| Crystal | Functional | Remark | ΦBn [eV] | ΦBp [eV] |
|---|---|---|---|---|
| Pm-3m TmTl(100) deposited on Pnnm InS(100), coincidence cell 2 | r2SCAN+rVV10 with HSE06 band edges | this method failed a lab check: a barrier's change between two metals on one substrate; 4f levels left out | 0.498 | 1.39 |